Simulation summary

## ScAuAg(1 0 0) slab (space group #129), 3.5 Å thin film
DFT-PBEsol results
work function: 4.17 eV

## SrZn3Ga9 (space group #12), Si-on-Ga substitution (Si_{Ga}) (site 1 of 5), 11.1% Si doping
optPBE-vdW results
density of states within about 0.4 eV of the Fermi level: 0.349 states/eV per atom

## USb (space group Fm-3m), neutral U-on-Sb antisite, 32-atom cell
DFT-PBEsol results
density of states within about 0.4 eV of the Fermi level: 3.032 states/eV per atom
spin polarisation near the Fermi level: 72.05 %
net spin moment of the cell: 33.39 μB
largest spin moment on one atom: 2.198 μB

## rubidium hexabromotellurate (Rb2TeBr6) (space group #87)
TASK results
computed smallest direct gap: 3.137 eV

## Zr4N3 (space group I4/mmm), (100) surface, 11.4 Å film
DFT-HSE06 results
remark: doubtful: it includes the strain energy of another functional's geometry
surface energy: 1.58 J/m²

## BaAu6Si8 (space group #148), neutral Ne interstitial (Ne_{i}), vs. pure elements, 30 atoms/cell
DFT-PBEsol results
formation energy: 2.94 eV

## Mg3S2Se(0 1 0) slab (space group #71), 7.9 Å thin film
HISS results
electron affinity: 2.43 eV

## Sr2BiSbO2S3 (space group #8)
DFT-r2SCAN results
electron effective mass: 0.40 electron masses